First-principles data

| Crystal | Symmetry | Case | Functional | Remark | Ionization potential [eV] |
|---|---|---|---|---|---|
| MgHg4SeTe4 | Imm2 | (010) surface, 9.1 Å film | LDA | doubtful: the cells may differ in a second way, such as a distortion that only some of them made, so their differences needn't come from the stated change | 5.4 |
| cubic potassium thallium chloride (KTlCl2) | Fm-3m, no. 225 | (110) slab, film thickness 10.6 Å | PBEsol | - | 5.6 |
| rhombohedral GeAs2Te4 | R-3m, no. 166 | two-dimensional structure, layer count 1 | TASK | - | 4.6 |
| ordered ReS0.5Se0.5Te | - | Po-for-S substitution in a sheet, site fraction 1/6 | r2SCAN | doubtful | 5.2 |
| MgZn3O4 | - | (100) film, about 11 Å thick | HSE06 | - | 5.6 |
| InGaS2 | P63mc | sheet, 1 layer | HSE06@PBE | doubtful | 7.0 |
| BaBiS2F | P4/nmm | (101) surface, 11.8 Å film | r2SCAN+SOC | - | 4.3 |
| LiCaCoH6 | F-43m | (110) surface, 4.7 Å film | LAK | - | 5.2 |